LAK on r2SCAN geometries predicts that an O atom (bonded to 3 Ga at 1.86 to 1.92 Å) in gallium zinc oxide (amorphous, 2 Ga per 1 Zn) (defect-free, quenched sample 5) (remark: such values missed their lab check; a learned potential made the glass) has a C_Q(¹⁷O) of 4.97 MHz.

LAK on r2SCAN geometries predicts that an O atom (bonded to 1 Ga and 3 Zn; to 1 Ga and 2 Zn without the defect; 2.84 Å from the defect) at interstitial H (charge -1; as H on metal; nearest metals Zn at 1.6 Å, Ga at 2.1 Å, Ga at 2.4 Å, Zn at 3.0 Å and Zn at 3.1 Å) in gallium zinc oxide (amorphous, 1 Ga per 1 Zn) (remark: such values missed their lab check; a learned potential made the glass; usually not the lowest form at this charge) has a C_Q(¹⁷O) of -2.56 MHz.